Formula & Symmetry & System & Functional & Remark & Result \\
\hline
amorphous In-Ga-Zn oxide (In:Ga:Zn = 1:3:2) & - & Ga atom (bonded to 5 O; to 4 O without the defect; 2.35 Å from the defect) at interstitial H (charge +1; as a hydroxyl; nearest metals Ga at 2.4 Å, Zn at 2.6 Å, In at 2.6 Å, Ga at 2.7 Å and Zn at 2.9 Å) & HSE06 on r2SCAN geometries & such values missed their lab check; a learned potential made the glass & ⁷¹Ga QCC (C_Q) -12.9 MHz \\
diamond-cubic Ge & Fd-3m & substitutional yttrium, charge state -1, Y relaxed off-center & DFT-PBEsol & from a small supercell, whose images affect the defect strongly; the host's gap nearly or wholly closes in this functional; rough, as an atom is too loosely held to be harmonic; rough, as it relaxed to another structure than r2SCAN's; that move may be an artifact of one k-point; rough, as its distortion may be an artifact of one k-point & smallest eigenvalue of the on-site force-constant matrix of Y 3.2 eV/Å²; on-site force constant of Y along the intermediate principal axis 4.5 eV/Å²; on-site force constant of Y along the stiffest direction 9.6 eV/Å² \\
TaC(001)/Cu(111) (rock-salt/fcc) heterostructure & - & sequence from the lowest layer up, 5:9 near-coincidence of surface cells, strains within 1%, 16° rotation between one crystal's close-packed rows and the next's & DFT-r2SCAN & an idealized interface & interlayer spacing (between the lower TaC and the upper Cu) 2.34 Å; minimum interatomic distance d_min(C–Cu) from the lower TaC slab to the upper Cu slab 2.04 Å; minimum interatomic distance d_min(Ta–Cu) from the lower TaC slab to the upper Cu slab 2.66 Å \\
gas-phase reaction Ir(acac)(CO)2 → Ir(CO)2 + acac & - & acac: acetylacetonato & ωB97M(2)//PBE0-D3(BJ) & not checked against measurements; spin-orbit coupling is treated only roughly & BDE at 298 K 456.2 kJ/mol \\
AlF adsorbed on Ru(0001) & - & - & detailed balance with unit sticking on RPBE//rev-vdW-DF2 & the same calculation in rev-vdW-DF2 missed its lab check on binding energies & base-10 logarithm of the desorption rate constant in s⁻¹ at 200 °C -10.8; base-10 logarithm of the desorption rate constant in s⁻¹ at 300 °C -6.2; base-10 logarithm of the desorption rate constant in s⁻¹ at 400 °C -3.0 \\
single Al atom on suspended single-layer 1H-MoTe2 with one V_Te in the top face & - & landing site for approach from below & r2SCAN+rVV10 & this method missed its lab check & signed height from the midplane of the layer, positive above -3.68 Å \\
water impurity in amorphous InGaZnO4 (one extra H2O, in molecular form or as two OH groups) & - & mean over sites beside voids & DFT-HSE06 & a learned potential made the glass; not checked against measurements, and a related check on crystals missed & E_2OH − E_molecule -0.33 eV \\
a-Al2O3 slab with 7.2 surface OH per nm² & - & reaction Mo(CO)6 → Mo(CO)5* + CO at a full inhibitor layer of HCOOH (bound by HCOOH + OH* → CHO2* + H2O; 4.5 per nm²), 1.11 nm² surface unit cell & r2SCAN+rVV10 & not checked against measurements; from a constrained structure, not a true saddle; one patch of a glass that a learned potential made; the slab has a lower form & apparent activation energy relative to the separated reactants 1.79 eV; E_TS − E_IS, with the adsorbed state as initial state (IS) 2.38 eV \\
gaseous CClBrI2⁺ & - & doublet, rearranged, cation of: bromochlorodiiodomethane & ωB97X-D3(BJ) & - & energy of zero-point vibrations 0.205 eV; lowest normal-mode frequency (harmonic) 111 cm⁻¹; highest harmonic frequency 860 cm⁻¹ \\
W & Im-3m & under (110)[1-10] shear, all other stress components relaxed & DFT-r2SCAN & - & relative change in shear-plane spacing at 1.4% shear strain 0.0 %; relative change in shear-plane spacing at 3.5% shear strain 0.1 %; relative change in shear-plane spacing at 7% shear strain 0.3 %; relative change in shear-plane spacing at 10.5% shear strain 0.8 %; relative change in shear-plane spacing at 14% shear strain 1.6 %; relative change in shear-plane spacing at 15.8% shear strain 2.2 % \\
a shorted capacitor of tetragonal (P4mm) PbTiO3 (001) between Pt(001) electrodes & - & 17 cation planes thick, ending in PbO, fcc Pt strained to fit the film, abrupt single-domain model, with La in place of all the outermost cations at its top interface, at the bottom electrode & TASK on r2SCAN+rVV10 geometries & the same calculation in r2SCAN+rVV10 missed its lab check; carriers spilled into the film in r2SCAN+rVV10, so barriers and fields reflect a pinned band edge, not the interface; a band edge is near the Fermi level in r2SCAN+rVV10, so carriers may spill into the film; includes any change in the interface's bonding & electron barrier change ΔΦ_n upon polarization switching (away from the electrode minus toward it) 0.19 eV \\
amorphous SiO2 with 4.1 OH per nm² & - & reaction WF6 → WF5* + F* (opening one of the surface's Si-O bonds), 1.45 nm² cell & ωB97M-V//r2SCAN+rVV10 & r2SCAN+rVV10 missed its lab check on barriers; one patch of a glass that a learned potential made; the slab has a lower form & E_TS − E_IS, with the adsorbed state as initial state (IS) 0.88 eV; apparent activation energy relative to the separated reactants 0.33 eV \\
SiI(a) → I(a) + Si(a) dissociation step on the Si-terminated (112) facet of tetragonal WSi2 & - & - & rev-vdW-DF2 & not checked against measurements & reaction energy at infinite separation of the adsorbed species -0.53 eV \\
S substituting for Si at the coincidence interface of C54 TiSi2(001) with Ru(0001) & - & one solute atom per 0.79 nm², matched at 1:3 surface cells, rotated by 29.9°, Ru strained by 2% and 1.4%, with a the shortest axis and c the longest & DFT-r2SCAN & not checked against measurements; an idealized interface, with no sites tried inside the Ru & minimum segregation energy over all sites, relative to a substitutional site in bulk TiSi2 (negative if bound) -0.19 eV \\
SiCl2(ads) → SiCl(ads) + Cl(ads) on the Ir(111) surface & - & - & r2SCAN+rVV10//rev-vdW-DF2 & not checked against measurements & reaction energy at infinite separation of the adsorbed species -0.38 eV \\
dissociative electron attachment to gas-phase MoFCl4 yielding Cl⁻ and MoFCl3 & - & - & CCSD(T)//ωB97X-D3(BJ) & not checked against measurements; some of this molecule's thresholds have a large triples correction & thermodynamic threshold (T = 0 K) -1.44 eV \\
Co substituting for Si at the coincidence interface of B20 CoSi(001) with Ti(0001) & - & one antisite atom per 1.15 nm², matched at 6:15 surface cells, rotated by 0°, Ti strained by 3.4% and -0.5% & DFT-r2SCAN & not checked against measurements; an idealized interface, with no sites tried inside the Ti; the partner has distorted; a lower structure may exist; the host has moments that may be an artifact; the interface was relaxed in a higher electronic state & minimum segregation energy over all sites, relative to a substitutional site in bulk CoSi (negative if bound) -0.73 eV \\
Σ9(111)/(-1-15)[1-10] asymmetric tilt grain boundary of fcc aluminum & - & - & RPBE & the same calculation in r2SCAN missed its lab check & excess energy of the grain boundary per unit area 0.394 J/m^2 \\
wurtzite GaN & P63mc & Cu on Ga's site, charge -1, spin 1/2, about Cs symmetry, nucleus: N with 3 Ga at 1.90 to 1.92 Å and 1 Cu at 2.04 Å, 2.04 Å from the atom with the most spin, mean of 2 alike & r2SCAN on HSE06 geometries & - & e²Qq/h (¹⁴N) -1.09 MHz; Voronoi atomic spin population ρ 0.045 electrons \\
a free-standing (010) film of 6 cation layers cut from monoclinic (P21/c) ZrO2 & - & with 1 HCl taken up on each face per 27 Å² cell & HSE06 on r2SCAN+rVV10 geometries & not checked against measurements; sensitive to the arrangement of H; the k-mesh can miss a band edge & χ (bulk CBM, two-surface average) 3.87 eV \\
In2O3 in the amorphous state & - & O atom (bonded to 4 In; 3.25 Å from the defect) at an O vacancy holding one H (charge +1; as H on metal; the missing O was bonded to 3 In; nearest metals In at 2.2 Å, In at 2.2 Å, In at 2.3 Å, In at 3.8 Å and In at 3.8 Å) & DFT-r2SCAN & not checked against measurements; a learned potential made the glass; without the cell's charged background, about 0.2 eV higher per unit of positive charge; with the core hole its sign may differ & initial-state oxygen 1s core-electron binding energy minus its mean value in the film without defects 0.08 eV; defect-induced initial-state shift in the O 1s binding energy of the same atom 0.16 eV \\
Al-for-Pd substitution in amorphous Pd80Si20 & - & arithmetic mean over sites & RPBE on r2SCAN geometries & the same calculation in r2SCAN missed its lab check; a learned potential made the glass; some hops end in hardly any well; some hops differ from the host atom's; sites were chosen for an easy hop of the host's atom & activation energy of the vacancy hop relative to that of Pd itself (difference in barriers minus vacancy binding) -0.07 eV \\
amorphous InGaZnO_x (In/Ga/Zn molar ratio 1/2/1) & - & In atom (bonded to 6 O; 3.32 Å from the defect) at an O vacancy (charge +2; the missing O was bonded to 2 In and 1 Ga; nearest metals In at 2.4 Å, Ga at 2.6 Å, Ga at 2.8 Å, In at 3.0 Å and Ga at 3.2 Å) & DFT-r2SCAN & such values missed their lab check, which had only other elements; a learned potential made the glass & C_Q (e²qQ/h) of ¹¹⁵In -232 MHz; EFG tensor asymmetry 0.69 \\
uncovered (111) face of CoSi2 with a terminal silicon–cobalt–silicon trilayer & - & N atom (bonded to 2 C and Zr) of intact adsorbed Zr(NMe2)4, coverage 0.91 × 10¹⁴ cm⁻² & r2SCAN ΔSCF on r2SCAN+rVV10 geometries & its lab check passed, but had no case like this; the hole is probably overscreened in this small cell & N 1s binding energy (referenced to the Fermi level, calibrated to one measured line) 398.05 eV \\
the reaction SiH2N(CH3)2* → N(CH3)2* + SiH2* on Mo(110) & - & - & r2SCAN+rVV10//rev-vdW-DF2 & the same calculation in rev-vdW-DF2 missed its lab check & activation barrier relative to the adsorbed reactant 0.46 eV \\
pristine InP(110) & - & S atom (bonded to H and C, and to In of the surface) of intact adsorbed EtSH, coverage 0.68 × 10¹⁴ cm⁻² & HSE06 ΔSCF on r2SCAN+rVV10 geometries & its lab check passed, but had no case like this & S 2p3/2 core-electron binding energy (CEBE) from the adsorbate-free substrate's vacuum level on a scale anchored to one measured line 168.69 eV \\
(0001) face of hexagonal-phase La2O3 after hydroxylation, with OH at an areal density of 10.0 nm⁻² & - & C atom (in C2H5S; bonded to 2 H, C and S) of reacted EtSH (split into C2H5S (on La) and H (on O)), coverage 0.83 × 10¹⁴ cm⁻² & r2SCAN ΔSCF on r2SCAN+rVV10 geometries & its lab check passed, but had no case like this; one of several forms of this termination; the surface is metastable, as it has a lower form; other products may be lower; a little less sure, as it converged slowly & C 1s core-electron binding energy (CEBE) from the adsorbate-free substrate's vacuum level on a scale anchored to one measured line 289.08 eV \\
Al7BN8 & Cm & interstitial chlorine atom, atomically ordered alloy & r2SCAN with HSE06 band edges & a lower state may be missing; an unsure finite-size correction; the host's gap may be too narrow; the guest may have taken a host atom's site & triple donor level (+3/+2) above E_v 0.68 eV; triple donor level (+3/+2) below E_c 4.40 eV \\
an isolated pair of neutral Co and As atoms & - & lowest electronic state found, the interaction energy over the bare nuclei's repulsion & scalar-relativistic r2SCAN & not checked against measurements; r2SCAN's free Co atom has a configuration that isn't the lowest in CCSD(T) & screening function at an interatomic distance of 1.5 Å 0.000735; screening function at an interatomic distance of 1.6 Å 0.000342; screening function at an interatomic distance of 1.8 Å -0.000136; screening function at an interatomic distance of 2 Å -0.000342 \\
(2×1)-reconstructed Si(100) surface with one Si–NH2 and one Si–H per dimer, all Si–NH2 on the same side of the row & - & O atom (in C5H8O2; bonded to H and C; accepting an H bond from N, donating an H bond to O) of reacted acetylacetone (enol) (inserted into a surface Si-Si bond), coverage 0.85 × 10¹⁴ cm⁻² & r2SCAN ΔSCF on r2SCAN+rVV10 geometries & not checked against measurements; other products may be lower & core-level O 1s binding-energy shift (relative to O bonded to H and C in gaseous Hacac) -1.50 eV; initial-state part of the O 1s shift (relative to O bonded to H and C in gaseous Hacac) -0.20 eV; final-state (screening) part of the O 1s shift (relative to O bonded to H and C in gaseous Hacac) -1.30 eV \\
gas-phase dissociation Si(allyl)(OMe)3 → Si(allyl)(OMe)2 + OCH3 & - & - & PBE0-D3(BJ)//ωB97X-D3(BJ) & not checked against measurements & bond dissociation energy at 0 K 4.70 eV \\
the gas-phase dissociative electron attachment e⁻ + WCl5(OH) → WCl5⁻ + OH & - & - & B2GP-PLYP-D3(BJ)//ωB97X-D3(BJ) & not checked against measurements & thermodynamic threshold (T = 0 K) -0.25 eV \\